Simulation summary

DFT-r2SCAN gives Fe₂CoNi (P4/mmm) a density of states within about 0.2 eV of the Fermi level of 0.945 states/eV per atom, a mean Fermi velocity of 3.060 10⁵ m/s, a spin polarisation near the Fermi level of -70.89 % and a largest spin moment on one atom of 2.927 μB.

DFT-PBEsol gives the (110) surface of tetragonal WSi2 (I4/mmm) (6.8 Å film) a density of states within about 0.2 eV of the Fermi level of 0.680 states/eV per atom.